DFT results

PbSnTe2 (R-3m), temperature: 600, bands: hse06 by Boltzmann transport at a constant relaxation time (r2SCAN's bands fitted to HSE06's, with spin-orbit coupling) -> Seebeck coefficient without doping at 600 K 21 μV/K
CdP2 (P63/mmc) by Boltzmann transport at a constant relaxation time (r2SCAN's bands fitted to HSE06's, with spin-orbit coupling) -> Seebeck coefficient without doping at 600 K -26 μV/K, conductivity mass with 10²¹ electrons per cm³ at 600 K 0.16 mₑ, Seebeck coefficient with 10²¹ electrons per cm³ at 600 K from the bands alone -46 μV/K, conductivity mass with 10²¹ holes per cm³ at 600 K 0.26 mₑ, Seebeck coefficient with 10²¹ holes per cm³ at 600 K from the bands alone 36.1 μV/K, complexity factor with 10²¹ electrons per cm³ at 600 K 14.7
rhombohedral ordered PbSe₀.₅S₀.₅ (R3̄m), temperature: 600, bands: hse06 by Boltzmann transport at a constant relaxation time (r2SCAN's bands fitted to HSE06's, with spin-orbit coupling) -> Seebeck coefficient without doping at 600 K -12 μV/K